DFT results

- Mg2NiAg (P4/mmm, No. 123): DFT (PBEsol) elastic constant C13 76.83 GPa, elastic constant C33 88.27 GPa, elastic constant C44 64.16 GPa, Poisson's ratio (Hill average) 0.328, longitudinal speed of sound in a polycrystal 4.698 km/s, transverse speed of sound in a polycrystal 2.377 km/s